VTaO4 (I-4m2, No. 119), Ni atom occupying a vanadium lattice site, 1 in 5 by r2SCAN meta-GGA (remark: doubtful) -> largest spin moment on one atom 1.665 μB
VPt2S6 (P-3m1) by M06-SX -> largest spin moment on one atom 1.341 μB